Computed values

[PBEsol+DMFT] Ti4SiN2 (space group #63): largest persistent d-electron local moment in the paramagnet = 0.102 Bohr magnetons, largest instantaneous d-shell magnetic moment = 1.552 Bohr magnetons, quasiparticle mass enhancement 1/Z = 1.179
[PBEsol+DMFT] theta-Al2Cu (space group I4/mcm), Mn substituting for Cu, 12.5% Mn: largest persistent d-electron local moment in the paramagnet = 1.686 Bohr magnetons, largest instantaneous d-shell magnetic moment = 2.447 Bohr magnetons
[PBEsol+DMFT] Pt12Cr3Mn (space group #229): largest persistent d-electron local moment in the paramagnet = 3.906 Bohr magnetons, largest instantaneous d-shell magnetic moment = 4.019 Bohr magnetons
[PBEsol+DMFT] HfCrRuAl (space group F-43m), neutral Al vacancy, 32-atom cell: largest persistent d-electron local moment in the paramagnet = 3.282 Bohr magnetons, largest instantaneous d-shell magnetic moment = 3.545 Bohr magnetons
[PBEsol+DMFT] Pt2IrMn (space group #123): largest persistent d-electron local moment in the paramagnet = 3.575 Bohr magnetons, largest instantaneous d-shell magnetic moment = 3.752 Bohr magnetons
[PBEsol+DMFT] Ni8Co4Y (space group #12): largest persistent d-electron local moment in the paramagnet = 0.920 Bohr magnetons, largest instantaneous d-shell magnetic moment = 1.618 Bohr magnetons
[PBEsol+DMFT] Sr2MnO3F (space group P4/nmm) (remark: not the ground state): largest persistent d-electron local moment in the paramagnet = 3.846 Bohr magnetons, largest instantaneous d-shell magnetic moment = 3.930 Bohr magnetons
[PBEsol+DMFT] Ni4Rh3, (001) film, about 12 Å thick ({100} on the underlying cubic axes), with Ru for the outermost Rh: largest persistent d-electron local moment in the paramagnet = 0.348 Bohr magnetons, largest instantaneous d-shell magnetic moment = 1.671 Bohr magnetons, quasiparticle mass enhancement 1/Z = 1.675
[PBEsol+DMFT] WCrN2 (space group #8), N_{i}[0] center, 32-atom cell: largest persistent d-electron local moment in the paramagnet = 2.044 Bohr magnetons, largest instantaneous d-shell magnetic moment = 2.592 Bohr magnetons
[PBEsol+DMFT] Ru3CoV4 (space group #229): largest persistent d-electron local moment in the paramagnet = 1.184 Bohr magnetons, largest instantaneous d-shell magnetic moment = 1.906 Bohr magnetons
[PBEsol+DMFT] Fe2CaSi2 (space group #139): largest persistent d-electron local moment in the paramagnet = 1.161 Bohr magnetons, largest instantaneous d-shell magnetic moment = 2.017 Bohr magnetons
[PBEsol+DMFT] CrSi4P4 (space group #1), Se_{P} center (site 1 of 4), 1 in 16: largest persistent d-electron local moment in the paramagnet = 2.157 Bohr magnetons, largest instantaneous d-shell magnetic moment = 2.681 Bohr magnetons
[PBEsol+DMFT] Cr3TaS8 (space group #166), Cr_{i}[0] center, 24-atom cell: largest persistent d-electron local moment in the paramagnet = 3.074 Bohr magnetons, largest instantaneous d-shell magnetic moment = 3.314 Bohr magnetons
[PBEsol+DMFT] MoSi2-type PdTi2 (space group #139), La_{Ti} center, 1 in 18: largest persistent d-electron local moment in the paramagnet = 0.148 Bohr magnetons, largest instantaneous d-shell magnetic moment = 1.676 Bohr magnetons
[PBEsol+DMFT] Ni2Pt5Co2Fe (110) (space group #10), 4.6 Å film: largest persistent d-electron local moment in the paramagnet = 2.904 Bohr magnetons, largest instantaneous d-shell magnetic moment = 3.041 Bohr magnetons
[PBEsol+DMFT] Ba2MoS4 (space group I4/mmm): largest persistent d-electron local moment in the paramagnet = 0.673 Bohr magnetons, largest instantaneous d-shell magnetic moment = 1.919 Bohr magnetons, quasiparticle mass enhancement 1/Z = 1.517